Calculated properties

Calculations on a surface Zn atom (bonded to 4 O; 1.3 Å below the adsorbate-free surface's top heavy atom; one of 2 alike) beside reacted iPrOH (split into C3H7O (on Zn) and H (on O)) on hydroxylated wz-ZnO(0001) (5.6 μ-OH nm⁻²) (coverage 0.92 × 10¹⁴ cm⁻²) with r2SCAN+rVV10 (remark: the slab has an unscreened polarization field; other products may be lower) yield a shortest bond length Zn-O of 1.96 Å and a longest bond length Zn-O of 2.11 Å.